{"formula": "SnGeS2", "sg": "P4/mmm", "xc": "PBEsol", "density [g/cm³]": 4.966, "mean distance to the nearest neighbour [Å]": 2.774, "lattice constant a [Å]": 3.924, "lattice constant c [Å]": 5.548, "mean distance from the S site to its 6 nearest neighbours [Å]": 2.774}